crystal, space group, functional, result
KZn4(PO4)3, Pccn, r2SCAN shifted to the HSE06 gap, "RI at 589 nm (along a) 1.61; n (E ∥ b, λ = 589 nm) 1.60; refractive index for 589 nm light polarised parallel to the c-axis 1.61"
K5LiBi2, P6_3/mmc, r2SCAN+SOC, electronic band gap at the r2SCAN+SOC level 0.11 eV
Zr4Ta2Ga3C3, C2/c, DFT-r2SCAN, mean atoms-in-molecules (AIM) basin volume for Zr 13.7 Å³; mean atoms-in-molecules (AIM) basin volume for Ta 14.5 Å³; mean atoms-in-molecules (AIM) basin volume for Ga 22.2 Å³; mean atoms-in-molecules (AIM) basin volume for C 13.2 Å³
L21 Fe2TiSi, -, DFT-r2SCAN, average QTAIM charge of Fe -0.57 e; average QTAIM charge of Ti 1.35 e; average QTAIM charge of Si -0.21 e
Y2ScRhPd2Sn3, Amm2, DFT-r2SCAN, real part of the dielectric function at 633 nm 10; ε_2 at 633 nm 20
HfZr3, Pmmn, DFT-r2SCAN, nearest-neighbour bond length d(Hf–Zr) 3.16 Å
MgZnO2, I-42d, DFT-r2SCAN, mean atoms-in-molecules (AIM) basin volume for Mg 5.0 Å³; mean atoms-in-molecules (AIM) basin volume for Zn 10.9 Å³; mean atoms-in-molecules (AIM) basin volume for O 15.7 Å³
CoPd6Zn, P4/mmm, DFT-r2SCAN, Co 3d PDOS per atom integrated over occupied states 7.5; Co 3d-band center vs. E_F (occupied states) -2.76 eV; Pd 4d PDOS per atom integrated over occupied states 9.4; Pd 4d-band center vs. E_F (occupied states) -2.74 eV; Zn 3d PDOS per atom integrated over occupied states 10; Zn 3d-band center vs. E_F (occupied states) -6.99 eV
Sc2ZrTe4, C2/m, r2SCAN+rVV10, D(E_F) 0.23 per eV per atom
C9H12BNO4, P2_1, r2SCAN+rVV10, N NQCC (absolute value) 1.18 MHz; highest nuclear quadrupole resonance frequency of nitrogen 0.998 MHz
Tb2Mo3Si4, P21/c, DFT-r2SCAN, mean atoms-in-molecules (AIM) basin volume for Tb 15.7 Å³; mean atoms-in-molecules (AIM) basin volume for Mo 16.7 Å³; mean atoms-in-molecules (AIM) basin volume for Si 17.5 Å³
Y2Th, R-3m, DFT-r2SCAN, plasma frequency 4.05 eV; Fermi-surface rms average of v_F 4.34 ×10⁵ m/s; product of electrical resistivity ρ and carrier mean free path λ 13.7 ×10⁻¹⁶ Ω m²; minimum unscreened plasma frequency 3.48 eV; highest plasma frequency ω_p in any direction 4.30 eV; ρλ along the most favorable axis 12.3 ×10⁻¹⁶ Ω m²